Computed values

At the r²SCAN level, Ag_Mn (site 4 of 4) in Mn [I-43m] (1/29 substitution) (remark: doubtful: the cells may be in different spin or electronic states, so their differences needn't come from the stated change) shows a substitution energy E_sub of 1.6 eV. At the PBEsol level, MgSr2P2 [Cmc21] shows a polycrystalline transverse sound velocity of 3.003 km s⁻¹ and a θD from elastic constants of 333.7 K.